Computed values

- thortveitite-type indium germanate, (110) surface, 5.3 Å film: DFT-LDA conduction band minimum below the vacuum level 6.14 eV
- zinc-blende InSb (space group F-43m): r2SCAN meta-GGA lattice parameter along the a axis 6.559 Å, mass per unit volume 5.569 g/cm^3, mean NN distance 2.840 Å, avg. distance from In to its 4 NNs 2.840 Å [experiment: a = 6.46 Å, density 5770 kg/m³ (cubic -43m)]